First-principles data

Formula	System	Theory	Remark	Isotropic ⁶⁹Ga hyperfine coupling a [MHz]	Axial ⁶⁹Ga hyperfine coupling b (A∥ = a + 2b) [MHz]
hexagonal gallium nitride	pair made of Li replacing Ga and Mn replacing Ga, charge 0, spin 1, about Cs symmetry, nucleus: Ga with 4 N at 1.87 to 2.04 Å, 3.21 Å from the atom with the most spin, mean of 2 alike	PBEsol on HSE06 geometries	the isotropic part lacks core polarization	23.7	2.18
β-gallium oxide	pair made of Li replacing Ga and Sn replacing Ga, charge +1, spin 1, on the Ga site with 4 O at a mean 1.84 Å and the Ga site with 6 O at a mean 2.00 Å, about Cs symmetry, nucleus: Ga with 4 O at 1.82 to 1.86 Å, 3.31 Å from the atom with the most spin, mean of 2 alike	HSE06	the isotropic part lacks core polarization	-7.06	0.27